DFT results

When YPt6Ga in P4/mmm is calculated with DFT (r2SCAN), the states at the Fermi level is 0.69 per eV per atom.